First-principles data

compound, symmetry, system, theory, remark, formation energy [eV per atom]
tetragonal ordered YGa0.5Al0.5, No. 123, -, HSE06 hybrid DFT, doubtful: it includes the strain energy of another functional's geometry, -0.6
Mg2Y3Al, P-3m1, -, HSE06 hybrid DFT, -, -0.3
tetragonal SnAu2GeP4, No. 121, -, DFT-LDA, doubtful: it includes the strain energy of another functional's geometry, 0.1
tetragonal TiTa2Ge2, No. 127, -, WC, doubtful: it includes the strain energy of another functional's geometry, -0.5
monoclinic ordered TaSi0.5Ge1.5, No. 5, -, DFT-LDA, doubtful: it includes the strain energy of another functional's geometry, -0.3
trigonal GeAs4S7, No. 164, -, HSE06 hybrid DFT, doubtful: it includes the strain energy of another functional's geometry, 0.0
cubic Y3As4, No. 220, -, DFT (PBEsol), -, -1.2
monoclinic Cs2Mg2Zn6As3P3, No. 5, C2 order with 67% unlike pairs, WC, doubtful: it includes the strain energy of another functional's geometry, -0.4
Mo3C, Pnma, -, DFT-LDA, doubtful: it includes the strain energy of another functional's geometry, 0.0
monoclinic In6AlAs2Bi5, No. 8, -, DFT (PBEsol), -, 0.0
orthorhombic BaCa2Sn, No. 63, -, HSE06 hybrid DFT, -, -0.5
CoCu7, Fm-3m, -, HSE06 hybrid DFT, not the ground state; doubtful, 0.0
tetragonal Ba2RuPbS6, No. 123, -, r2SCAN meta-GGA, -, -1.0
ThSi2-type YSi2, I41/amd, -, optB88-vdW, -, -0.5
Sc4BiS3, I4/mmm, -, MACE-MPA-0 (machine-learned potential), -, -1.4
monoclinic Ti2Cr6C4AsP3, No. 8, -, DFT (PBEsol), -, -0.5
trigonal Pb2Hg4SSe5, No. 156, -, SCAN, doubtful: it includes the strain energy of another functional's geometry, -0.3
rhombohedral Cs3K2AgSb2, No. 166, -, AM05, doubtful: it includes the strain energy of another functional's geometry, -0.5
Au5In4Bi, P3m1, -, LDA+SOC, doubtful: it includes the strain energy of another functional's geometry, -0.1
In2Ga2PSb3, R-3m, -, r2SCAN meta-GGA, -, 0.0
monoclinic CuSnCl3, No. 6, -, SevenNet-l3i5 (machine-learned potential), doubtful, -0.8
orthorhombic InB4P4Sb, No. 44, -, r2SCAN meta-GGA, -, 0.0
rhombohedral CrRh, No. 166, -, MACE-MPA-0 (machine-learned potential), not the ground state, 0.0
orthorhombic MoIr2Co, No. 40, -, TM, doubtful: it includes the strain energy of another functional's geometry, -0.2